With r2SCAN, we obtain for Zn substituting for Ta in amorphous Ru37Ta37N26 (mean over sites) (remark: not checked against measurements; a learned potential made the glass; only 2 sites gave a value) a ΔE_sub, reference: bulk Zn, bulk Ta of 1.80 eV.
With rev-vdW-DF2, we obtain for Zn at the coherent interface of Cu(111) with two sheets of h-BN (one solute atom per 0.66 nm², matched at 1:1 surface cells, rotated by 0°, BN strained by 0.7% and 0.7%) (remark: not checked against measurements; an idealized interface, with no sites tried inside the BN) a ΔE_seg for the most stable segregation site, bulk Cu substitutional reference (negative = attractive) of -0.19 eV.